crystal & case & functional & remark & result \\
\hline
chlorine-passivated Si(100)-2×1 surface with one chlorine atom on each dimer atom & etch step Cl2(g) → Cl (held as an anion, near the surface but with no covalent bond to it) + Cl (on the site's neighbour Si and the site's own Si), with the surface's Si-Si (the named bond) parted (the first reaction of Cl2 near the Si-Si back bond of (*Ge)(*Si)SiCl2; once the site has reacted with 1 Cl2; Ge in place of one of the site's Si neighbours), 1.18 nm² surface cell & HSE06-D3(BJ)//r2SCAN+rVV10 & includes the strain of a crowded layer; its k-points omit Γ, so the gap may be too wide & calculated gap of the thin slab with its surface states (before the step) 1.93 eV; highest occupied level of the slab (before the step, relative to vacuum) -6.42 eV; lowest unoccupied level of the slab (before the step, relative to vacuum) -4.49 eV; calculated gap of the thin slab with its surface states (at the transition state) 1.37 eV; calculated gap of the thin slab with its surface states (with the products adsorbed) 1.51 eV \\
hydroxylated monoclinic HfO2(-111), with 2.3 terminal OH, 2.3 bridging OH and 2.3 H2O per nm² & one impact of a neutral 50 eV Ar atom, incident along the normal, aimed at a point 0.1 Å from the highest Hf atom, on a line that passes 1.78 Å from O 1.0 Å below the top and 0.10 Å from Hf 2.1 Å below the top, slab at 0 K, depths below the host's highest atom, negative above it & r2SCAN molecular dynamics & the pseudopotentials make the closest collision's repulsion too high; the total energy wasn't well conserved; one trajectory, not a mean & kinetic energy of the slab (at 26.8 fs) 22.87 eV; kinetic energy of the slab (at 34.1 fs) 25.12 eV; kinetic energy of the slab (at 40.6 fs) 23.67 eV; kinetic energy of the slab (at 47 fs) 22.53 eV; kinetic energy of the slab (at 53.4 fs) 20.22 eV; kinetic energy of the slab (at 94.1 fs) 10.81 eV \\
(0001) face of beta-Si3N4 carrying 6.0 NH2 sites and 6.0 NH sites per nm² & band of the N-H stretch of weakly hydrogen-bonded NH2 bonded to Hf and Si (mixed with the antisymmetric N-H stretch of hydrogen-bonded NH2 bonded to Hf and Si; the higher in wavenumber of 2 such; one mode per cell) at the reacting site after the step N-H* + HfI4 → N-HfI3* + HI, cell area 1.5 nm² & rev-vdW-DF2 & such values missed their lab check in r2SCAN+rVV10; the product may have lower forms & harmonic wavenumber 3384 cm-1 \\
monoclinic Ga2O3 & Si_O, threefold O site with two tetrahedral Ga neighbors, neutral, Si relaxed off-site, 1×10²⁰ cm⁻³, axes b < c < a & HSE06 (partly with r2SCAN force constants) + T-matrix and Boltzmann transport & the same calculation in r2SCAN missed its lab check & lattice thermal conductivity at 300 K (along a) 10.1 W/(m K); lattice thermal conductivity at 300 K (along b) 15.3 W/(m K); lattice thermal conductivity at 300 K (perpendicular to a and b) 13.6 W/(m K) \\
oxygen-vacancy–sulfur complex near the interface of an amorphous HfO2 film on amorphous InGa3Zn2O8 & 0.2 Å into the a-HfO2 from interface 1 & HISS & one site in one model; one charge is only metastable; the glass itself may hold the carrier; the passivant doesn't stay bonded at the defect; includes a wider rearrangement of the stack; an unsure charge correction; the same calculation in HSE06 missed its lab check & transition level above valence band of amorphous InGa3Zn2O8 (+6/+5) 4.02 eV \\
non-crystalline Zr2Al2O7 & reaction Zr-O + HCl → Zr-Cl + H-O of one molecule with one Zr-O bond, at one 2.17 Å bond picked for a low transition state and for a low product, with the attacked Zr bonded to 7 O, and the leaving O to 1 Al and 2 Zr at angles of 99° and 138° to the bond, before the molecule comes & r2SCAN+rVV10 & a learned potential made the glass & Bader charge of the attacked Zr 2.66 e; Bader charge of the leaving O -1.44 e \\
antiparallel 2L CdI2 at the AbC AcB → AbC BaC sliding midpoint & stacking order: bottom → top, anions: uppercase & HSE06-D3(BJ) on r2SCAN+rVV10 geometries & not checked against measurements; sensitive to the layer spacing, which this method didn't relax & energy relative to AbC AcB stacking 23.37 meV per unit cell \\
V_P near the Al2O3/InP(001) interface with In termination & 2.0 Å deep in InP, measured from interface 1 (upper cation-terminated (001) face of InP against Al2O3), 4 In neighbours & DFT-HSE06 & one site in one model; a charge may be bound only by the small cell; this method missed its lab check & isotropic In-115 hyperfine coupling of the atom with the most spin (charge state 0) 3259.5 MHz \\
freestanding (-111)-oriented monoclinic ZrO2 (P21/c) thin film with a thickness of 6 cation layers & Zr-site Sr doping in the second metal layer, 1 Sr and 1 vacant O site per 44 Å² of film, uncapped & r2SCAN+rVV10 & not checked against measurements; includes a move of the O vacancy to the surface & mean change on doping in the bond vectors of cation layer 1 (counted from the face near the dopants) 0.82 Å; mean change on doping in the bond vectors of cation layer 2 (counted from the face near the dopants) 0.44 Å; mean change on doping in the bond vectors of cation layer 3 (counted from the face near the dopants) 0.13 Å; mean change on doping in the bond vectors of cation layer 4 (counted from the face near the dopants) 0.06 Å; mean change on doping in the bond vectors of cation layer 5 (counted from the face near the dopants) 0.03 Å; mean change on doping in the bond vectors of cation layer 6 (counted from the face near the dopants) 0.02 Å \\
second intermediate in the aqueous cleavage of the Si-H bond of Si(SiH3)2(OH)-H (a cluster model of silicon) by OH⁻ & 3 further explicit waters, etchant at 1 mol/L, associative path; at this point: with the bond broken and a new group on the center & ωB97M-V/SMD//B3LYP-D4 & - & intrinsic atomic orbital charge on the central Si 1.07 e; intrinsic atomic orbital charge on the leaving H -0.54 e \\
α-cristobalite SiO2(101) slab bearing 4.9 single silanols (≡Si-OH) per square nanometer of surface & band of the Hf-O stretch of OH bonded to Hf and Zn (one mode per cell) at the reacting site after the step Hf-O-H* + ZnEt2 → Hf-O-ZnEt* + C2H6 (earlier: HfCl4 binds at O-H and loses Cl as HCl, then H2O replaces the grafted group's Cl with OH, releasing HCl (three times)), cell area 1.6 nm² & r2SCAN+rVV10 & not checked against measurements; the product may have lower forms & infrared intensity (per cell, field normal to the surface) 39 km/mol \\
aqueous cleavage of the Si-Sb bond of SiH2(OH)-SbH2 (a cluster model of antimony-doped silicon) by acid hydrolysis with H3O⁺ & 3 extra explicit H2O, [etchant] = 1 M, associative pathway & r2SCAN-D4/SMD//B3LYP-D4 & this method missed its lab check; the change with temperature is unreliable; probably too high, as the hydronium must stay beside the bond & log10 of the Eyring rate per bond in s⁻¹ (80 °C, 1 mol/L of etchant) -4.4; log10 of the Eyring rate per bond in s⁻¹ (160 °C, 1 mol/L of etchant) -2.6 \\
hydroxylated monoclinic ZrO2(001) surface (7.5 bridging OH/nm²) & Ti atom (in C9H21O3Ti; bonded to 3 O, and to 3 O of the surface) of the adsorbed product of the step O-H* + Ti(OiPr)4 → O-Ti(OiPr)3* + iPrOH, coverage 0.93 × 10¹⁴ cm⁻² & r2SCAN+rVV10 & the product may have lower forms & shortest bond length Ti-O 1.82 Å; longest bond length Ti-O 1.94 Å; shortest bond length Ti-O (to the surface) 1.98 Å; longest bond length Ti-O (to the surface) 2.17 Å; height above the adsorbate-free surface's top heavy atom 0.9 Å \\
transition state for the gas-phase protolysis reaction WO(NH2)3Cl + NH3 → WO(NH2)4 + HCl & along the singlet reaction coordinate & ωB97X-D3(BJ) & - & W-Cl distance (breaking bond) 3.84 Å; W-Cl Mayer bond order (breaking bond) 0.10; H-N distance (breaking bond) 1.53 Å; H-N Mayer bond order (breaking bond) 0.23; W-N distance (forming bond) 2.07 Å; W-N Mayer bond order (forming bond) 0.82 \\
gaseous GaCl2(OPh) & name: dichloro(phenoxo)gallium & G0W0@ωB97X-D3(BJ)//ωB97X-D3(BJ) & not checked against measurements & binding energy of occupied level 20 (counted from the highest, with levels of like energy grouped) 23.7 eV; binding energy of occupied level 21 (counted from the highest, with levels of like energy grouped) 25.0 eV; binding energy of occupied level 22 (counted from the highest, with levels of like energy grouped) 25.5 eV; binding energy of occupied level 23 (counted from the highest, with levels of like energy grouped) 26.6 eV; binding energy of occupied level 24 (counted from the highest, with levels of like energy grouped) 27.5 eV; binding energy of occupied level 25 (counted from the highest, with levels of like energy grouped) 28.1 eV \\
short-circuited Pt(111)/wurtzite AlN(0001)/Pt(111) capacitor & 8 cation planes thick, fcc Pt strained to fit the film, single domain, with 1/3 F added for each outermost cation at its top interface, polarized away from the top interface & LDA on r2SCAN+rVV10 geometries & not checked against measurements; an interface reacted; an electrode reconstructed in the reference capacitor & shift of the top interface's electron barrier from the stoichiometric interface's -0.40 eV \\